DFT results

NaPdF4 (P21/c)
functional: r2SCAN meta-GGA
m*_h,b: 2.5 m_e
hole effective mass at 2 degrees from the crystallographic c direction: 3.8 m_e

Te2Br (Pnma)
functional: r2SCAN+rVV10
m*_h,b: 0.25 m_e
hole effective mass along a: 0.30 m_e

C14H11O4Rb (C2/c)
functional: r2SCAN+rVV10
m*_h,b: 1.0 m_e
hole effective mass along the c axis: 19 m_e

Gd2NCl3 (Pbcn)
functional: r2SCAN meta-GGA
hole effective mass along the c axis: 3.0 m_e
m*_h,b: 3.7 m_e
hole effective mass along a: 4.3 m_e

CuVO(SeO3)2 (P21/c)
functional: r2SCAN+rVV10
m*_h,b: 6.4 m_e
hole effective mass along the c axis: 18 m_e

C7H15ClN2O (P21)
functional: r2SCAN+rVV10
m*_h,b: 3.9 m_e
m_h* along [101]: 5.5 m_e
m_h* at 5° from [10−1]: 30 m_e

Tl2AgBr2Cl2 (Pmm2)
functional: r2SCAN+rVV10
hole effective mass along a: 0.44 m_e
hole effective mass along the c axis: 0.61 m_e
m*_h,b: 0.61 m_e

KCa2AcTe4 (P2/m)
functional: r2SCAN+rVV10
m_h* at 2° from [101]: 0.45 m_e
m*_h,b: 1.0 m_e
m_h* at 2° from [10−1]: 1.1 m_e

AuTiF6 (P-1)
functional: r2SCAN+U+rVV10
hole effective mass at 2 degrees from the crystallographic c direction: 12 m_e

Cs3AgF6 (I4/mmm)
functional: r2SCAN meta-GGA
valence-band hole effective mass within the ab plane: 23 m_e
hole effective mass along the c axis: 0.71 m_e

NiTe4O12 (P1)
functional: r2SCAN+U
hole effective mass m_h* at 6° from [010]: 0.89 m_e
m_h* (6° from a): 2.1 m_e
m_h at 4° to the (001) plane normal: 6.5 m_e

In4SeS5 (Pmmn)
functional: r2SCAN+rVV10
m*_h,b: 0.41 m_e
hole effective mass along the c axis: 2.5 m_e
hole effective mass along a: 5.2 m_e